Calculated properties

Calculations on aniline adsorbed on bare 4H-SiC(11-20) (coverage 0.93 per nm², intact) with r²SCAN+rVV10 yield a deformation energy of the surface of 2.01 eV, a deformation energy of the adsorbate of 8.46 eV, an interaction energy of the deformed adsorbate and surface of -14.98 eV and a nonlocal dispersion term of the adsorption energy of -0.66 eV.

Calculations on gaseous TeMe(SH) (name: methyl(sulfanyl)tellurium) with G0W0@ωB97X-D3(BJ)//ωB97X-D3(BJ) (remark: not checked against measurements) yield a binding energy of occupied level 2 (counted from the highest, with levels of like energy grouped) of 9.6 eV, a binding energy of occupied level 3 (counted from the highest, with levels of like energy grouped) of 11.1 eV, a binding energy of occupied level 4 (counted from the highest, with levels of like energy grouped) of 11.9 eV, a binding energy of occupied level 5 (counted from the highest, with levels of like energy grouped) of 14.0 eV, a binding energy of occupied level 6 (counted from the highest, with levels of like energy grouped) of 14.9 eV and a binding energy of occupied level 7 (counted from the highest, with levels of like energy grouped) of 18.5 eV.

Calculations on N_O in bixbyite indium sesquioxide (charge -1, no free-carrier scattering, 1e20 defects/cm³) with r²SCAN + T-matrix and Boltzmann transport (remark: this method missed its lab check on dopants that give free carriers; the defect's scattering is probably a little low) yield a mean phonon-defect scattering rate (0.5 THz) of 0.0032 ns⁻¹, a mean phonon-defect scattering rate (1 THz) of 0.051 ns⁻¹, a mean phonon-defect scattering rate (1.5 THz) of 0.27 ns⁻¹, a mean phonon-defect scattering rate (2 THz) of 0.93 ns⁻¹, a mean phonon-defect scattering rate (3 THz) of 5.4 ns⁻¹ and a mean phonon-defect scattering rate (4 THz) of 10 ns⁻¹.

Calculations on the HfO2 model cluster Hf(OH)3-OHf(OH)3 at the first transition state of its hafnium–oxygen bond cleavage by H3PO4 in aqueous medium (4 further explicit waters, etchant at 1 mol/L, a path on which the metal first binds the new group; at this point: Hf-O forms) with ωB97M-V/SMD//B3LYP-D4 yield a Hf-O Wiberg bond order (bond to the leaving group) of 0.56, an intrinsic atomic orbital charge on the central Hf of 1.77 e, an intrinsic atomic orbital charge on the leaving O of -0.79 e and a Hf-O Wiberg bond order (forming bond) of 0.09.

Calculations on H abstraction from CH3CH2OH* forming CH2CH2OH* and H* on Mo(110) functionalized with 2.3 acac per nm² (1.75 nm² cell, acac: acetylacetonate) with RPBE//rev-vdW-DF2 (remark: the layer has a lower arrangement that the search missed; the reactant is unbound in this method, so this means little) yield an activation barrier from the adsorbed reactant of 1.20 eV.

With ωB97X-D3(BJ), we obtain for the reactant complex of the gas-phase abstraction Rh(MeCp)(chd) + O → Rh(cyclo[CH2CHCHCHCHCH])(MeCp) + OH (triplet; chd: 1,3-cyclohexadiene) an entropy at 298 K and 1 bar relative to the separated reactants of -109.4 J/(mol K), a Rh-O distance (additional bond between the two reactants) of 1.77 Å, a Rh-O Mayer bond order (additional bond between the two reactants) of 1.36, a total Hirshfeld charge on the first reactant's atoms of 0.31 e and a net spin population on the first reactant's atoms of 1.06.

With r²SCAN with HSE06 band edges, we obtain for Ti_i in AlInP2 [P-4m2] (in the growth that favours it most, with chemical potentials relative to the elements of -1.89 eV for Ti) (remark: a lower state may be missing; an unsure finite-size correction; not checked against measurements) a formation energy with Fermi level at valence band top (charge +4) of 0.55 eV and a formation energy with Fermi level at valence band top (charge +3) of 0.76 eV.

With transition-state theory on r²SCAN+rVV10, we obtain for the reaction PH2C(CH3)3(g) → PHC(CH3)3* + H* (dissociative adsorption; PHC(CH3)3 goes to the Al atom and H to the Sb atom) at two bonded surface atoms (bare Al and bare Sb) on clean AlSb(110) (1.61 nm² cell) (remark: this method missed its lab check on barriers) a log10 of the rate constant of crossing the barrier in s⁻¹ (from the adsorbed state, 400 °C) of 2.1, a log10 of the rate constant of crossing the barrier in s⁻¹ (from the adsorbed state, 550 °C) of 4.1 and a log10 of the rate constant of crossing the barrier in s⁻¹ (from the adsorbed state, 700 °C) of 5.5.

Calculations on a Si atom (bonded to 3 O at 1.63 to 1.65 Å and 1 Si at 2.50 Å; 1.2 Å from the defect's centre; 3.8 Å into the amorphous SiO2 from the interface) at an O vacancy (charge 0; 2.9 Å into the amorphous SiO2 from the interface) in a stack of amorphous Al2O3 on amorphous SiO2 with PBEsol ΔSCF on HSE06 geometries (remark: atoms' shifts narrowly missed their lab check; one small model of the interface; the frozen core made Si's shifts 12% too large in test molecules) yield a core-level Si 2p binding-energy shift (relative to the same atom without the defect) of -0.40 eV, an initial-state part of the Si 2p shift (relative to the same atom without the defect) of 0.15 eV and a final-state (screening) part of the Si 2p shift (relative to the same atom without the defect) of -0.55 eV.

With DFT (LDA), we obtain for an SnS-type monolayer of Pb2SeTe (Pb and Se above, Pb and Te below) (in a form with no polar shift, on the polar form's lattice) (remark: not checked against measurements; it has no polar well) an energy relative to the polar form of 0.02 meV per 4-atom cell.

With rev-vdW-DF2, we obtain for the band of the O-H stretch of weakly hydrogen-bonded OH bonded to Si (2 modes per cell) at the reacting site after the step O-H* + SiMe3(NMe2) → O-SiMe3* + HNMe2 on Si0.5Ge0.5(100) decorated with OH on each dimer's Si atom and H on its Ge atom, zigzag along the row (1.2 nm² cell) (remark: one random arrangement of the alloy; the product may have lower forms) a mean length of the stretching bonds of 0.974 Å.

Calculations on solid Zn(C13H22N)(Et) (C13H22N has SMILES Cc1c(C)c(CCN(C)C)[c-](C)c1C) (molecular crystal, space group P21/c, 8 formula units per primitive cell) with rev-vdW-DF2 (remark: this method missed its lab check on differences between like compounds; the molecule's bonding changes as it leaves the crystal; this functional's sublimation energies depend on the pseudopotentials) yield a static sublimation energy (no vibrations) of 117.4 kJ/mol, a sublimation enthalpy at 298 K (estimated as the static energy minus 2RT) of 112.4 kJ/mol, an energy to separate the crystal into unrelaxed molecules of 124.8 kJ/mol and an energy change of a free molecule on relaxing from its shape in the crystal of -7.4 kJ/mol.